Simulation summary

yttrium hypocarbide in P-3m1, no. 164 by r²SCAN+rVV10 => permittivity at 633 nm (ε1) 3.8, permittivity at 633 nm (ε2) 6.6
O12 Pa1 Rb2 W3 in R-3m, no. 166 by r²SCAN => permittivity at 633 nm (ε1) 4.2, permittivity at 633 nm (ε2) 0.11
Ca2 Pt1 Y1 in P4mm, no. 99 by r²SCAN => permittivity at 633 nm (ε1) -10, permittivity at 633 nm (ε2) 9.7
Rh1 Sr1 Zn11 in C2/m, no. 12 by r²SCAN => permittivity at 633 nm (ε1) -11, permittivity at 633 nm (ε2) 19
Ag2 Ga1 Zn2 in P4/mbm, no. 127 by r²SCAN => permittivity at 633 nm (ε1) -31, permittivity at 633 nm (ε2) 19
Y2RhZn3 in Cm by r²SCAN => permittivity at 633 nm (ε1) -8.2, permittivity at 633 nm (ε2) 17
Eu2 P3 Zn2 in C2/m, no. 12 by r²SCAN => permittivity at 633 nm (ε1) 12, permittivity at 633 nm (ε2) 4.9
ordered Au3Ga0.5Al0.5 in I4/mmm, no. 139 by r²SCAN => permittivity at 633 nm (ε1) -12, permittivity at 633 nm (ε2) 11
TaNiRuRh in Pmmm by r²SCAN => permittivity at 633 nm (ε1) 13, permittivity at 633 nm (ε2) 40
Al4 Au2 Ca3 in C2/m, no. 12 by r²SCAN => permittivity at 633 nm (ε1) -7.6, permittivity at 633 nm (ε2) 18
Mg1 Ni2 in P6_3/mmc, no. 194 by r²SCAN => permittivity at 633 nm (ε1) -9.3, permittivity at 633 nm (ε2) 21
Hf3Cu4Ge4 in Immm by r²SCAN => permittivity at 633 nm (ε1) 10, permittivity at 633 nm (ε2) 17
Ge1 La1 Pd2 Pt1 in I4mm, no. 107 by r²SCAN => permittivity at 633 nm (ε1) -0.80, permittivity at 633 nm (ε2) 18
Mo12 Ni1 Si3 in Pmmm, no. 47 by r²SCAN => permittivity at 633 nm (ε1) 2.4, permittivity at 633 nm (ε2) 36
Au5 Mg6 Rh1 in Cmmm, no. 65 by r²SCAN => permittivity at 633 nm (ε1) -18, permittivity at 633 nm (ε2) 17
Mn2 Sb2 Yb1 in P-3m1, no. 164 by r²SCAN+rVV10 => permittivity at 633 nm (ε1) 15, permittivity at 633 nm (ε2) 8.9